Computed values

- HfSn2S6 in No. 148: PET-OMat-S+D3(BJ) (machine-learned potential) bulk modulus 41 GPa
- FrCdICl2 in No. 123: optPBE-vdW bulk modulus 27 GPa
- HfVInC in No. 164: PET-OMAD-S (machine-learned potential) bulk modulus 133 GPa
- La4Al2O in I4/mmm: HSE06 bulk modulus 56 GPa
- Zn4SSeTe2 in No. 121: PET-OMAD-S (machine-learned potential) bulk modulus 57 GPa
- CdAlInS4 in No. 82: PBEsol bulk modulus 24 GPa
- MgY2ScO in P4/mmm: HISS (remark: doubtful: it relaxed to a cell whose proportions differ from the given one's by over 8%) bulk modulus 70 GPa
- TiCo4Al3 in I4/mmm: PBEsol bulk modulus 193 GPa
- Mo3W2Ru in No. 123: SevenNet-0 (machine-learned potential) bulk modulus 278 GPa
- WSi5C6 in No. 156: GFN1-xTB (tight binding) bulk modulus 195 GPa
- Ni3Pb in P63/mmc: EAM (force field) (remark: doubtful: it relaxed to a cell whose proportions differ from the given one's by over 8%) bulk modulus 95 GPa
- Fr2GeCl4 in No. 139: HISS bulk modulus 19 GPa
- SrMgAu2Ga2 in P-3m1: HSE06 bulk modulus 65 GPa
- MgRhSb in No. 216: HISS bulk modulus 113 GPa
- Cd2HgZnSeS3 in No. 25: Stillinger-Weber (force field) bulk modulus 67 GPa
- SnGe7As8Se8 in No. 3: rVV10 bulk modulus 28 GPa
- Sc2In2GaN5 in No. 160: PET-OMAD-S+D3(BJ) (machine-learned potential) bulk modulus 203 GPa
- Ge4SF6 in No. 146: rVV10 bulk modulus 21 GPa
- Ni5Pd in No. 155: PBEsol bulk modulus 220 GPa
- Hg4SeSPo2 in I-4: PET-MAD-S 1.6+D3(BJ) (machine-learned potential) bulk modulus 45 GPa
- YAgAu2 in I4/mmm: PBEsol bulk modulus 110 GPa
- MgAl2Se2S2 in P2: PBEsol bulk modulus 45 GPa
- CsFeF6 in No. 166: HISS bulk modulus 12 GPa
- Y3CuZn3Si2 in No. 189: PET-OMat-S (machine-learned potential) bulk modulus 81 GPa